Simulation summary

DFT-HSE06 gives Ag<sub>2</sub>Bi<sub>2</sub>ZrO<sub>4</sub>Se<sub>2</sub> [I4/mmm] ((001) biaxial strain, ε = +0.75%) a calculated lowest direct bandgap of 1.812 eV and a 50th-percentile optical transition energy of 4.999 eV.